Computed values

ScCoGa3 (space group Pm-3m); DFT (r2SCAN); cell length a 6.074 Å
ordered W₀.₂₅Mo₀.₇₅Se₀.₇₅Te₁.₂₅ (space group P1), Sb(Te) (site 2 of 5), substituted fraction x = 1/10; r2SCAN+rVV10; cell length a 3.462 Å; unit-cell edge length b 5.999 Å; c lattice constant 14.04 Å; mean distance between the dopant and its 3 nearest neighbours 2.771 Å; change in average atomic volume -0.844 %
ordered YSc₀.₅Al₀.₅N₂ (space group I4̄), Ga(Al), substituted fraction x = 1/4; DFT (r2SCAN); cell length a 5.005 Å; c lattice constant 9.649 Å; mean distance between the dopant and its 4 nearest neighbours 2.000 Å; change in average atomic volume 0.562 %
GeSi₂ (space group Pm), B(Si) (site 4 of 8), substituted fraction x = 1/16; DFT (r2SCAN); cell length a 6.653 Å; unit-cell edge length b 3.847 Å; c lattice constant 9.469 Å; mean distance between the dopant and its 4 nearest neighbours 2.119 Å; change in average atomic volume -3.465 %
hexagonal iron germanide (space group P6/mmm), Al(Fe), substituted fraction x = 1/18; DFT-PBEsol; cell length a 4.919 Å; c lattice constant 3.980 Å; mean distance between the dopant and its 10 nearest neighbours 2.491 Å; change in average atomic volume 1.118 %
Ba₅V₅O₁₄ (space group P3̄m1), F(O) (2-fold site), substituted fraction x = 1/14; DFT (r2SCAN); cell length a 5.787 Å; c lattice constant 12.09 Å; mean separation between the doped site and its nearest neighbour (NN) 1.911 Å; change in average atomic volume 0.952 %
GaS₂ (space group P1̄); r2SCAN+D3(BJ); cell length a 3.680 Å; unit-cell edge length b 5.023 Å; c lattice constant 7.487 Å
A15 Nb₃Pt, Zn(Nb), substituted fraction x = 1/24; DFT (r2SCAN); cell length a 5.161 Å; mean distance between the dopant and its 14 nearest neighbours 2.988 Å; change in average atomic volume -0.604 %
ordered Hf₀.₈Ti₀.₂S₀.₂Se₁.₈ (space group Cm); HSE06+D3; cell length a 22.78 Å; unit-cell edge length b 3.692 Å; c lattice constant 8.995 Å; density 6.758 g/cm^3; mean nearest-neighbor separation 2.596 Å; lattice parameter β (conventional cell) 102.2 degrees
Y2IrPt3Al4 (space group P-4m2), La substituting for Y, 1 in 8; DFT (r2SCAN); cell length a 4.192 Å; c lattice constant 10.37 Å; mean distance between the dopant and its 16 nearest neighbours 3.296 Å; change in average atomic volume 0.772 %
Au₂CuSn₃ (space group P2₁/m), Pt(Cu), substituted fraction x = 1/4; DFT-PBEsol; cell length a 4.218 Å; unit-cell edge length b 5.438 Å; c lattice constant 11.35 Å; mean distance between the dopant and its 8 nearest neighbours 2.739 Å; change in average atomic volume 0.374 %
LiMgInO₃ (space group Imm2), N(O) (site 3 of 3), substituted fraction x = 1/15; DFT (r2SCAN); cell length a 3.091 Å; unit-cell edge length b 4.263 Å; c lattice constant 9.410 Å; mean distance between the dopant and its 6 nearest neighbours 2.243 Å; change in average atomic volume 1.066 %
Ge₆SSe₄Te (space group P1), Bi(Te), substituted fraction x = 1/4; DFT-PBEsol; cell length a 3.928 Å; unit-cell edge length b 6.834 Å; c lattice constant 10.69 Å; mean distance between the dopant and its 6 nearest neighbours 2.889 Å; change in average atomic volume -0.327 %
Ta₂WN₃ (space group P6̄m2); DFT (r2SCAN); cell length a 2.917 Å; c lattice constant 8.609 Å; density 15.39 g/cm^3; mean nearest-neighbor separation 2.207 Å; smallest interatomic separation 2.193 Å
ordered Zr₀.₅Ti₀.₅Se₂ (space group P2/m), Re(Ti), substituted fraction x = 1/4; r2SCAN+D3(BJ); cell length a 6.116 Å; unit-cell edge length b 3.666 Å; c lattice constant 6.314 Å; mean distance between the dopant and its 6 nearest neighbours 2.573 Å; change in average atomic volume -0.357 %
Au₅InSn₆ (space group P3̄m1); DFT-PBEsol; cell length a 4.273 Å; c lattice constant 18.11 Å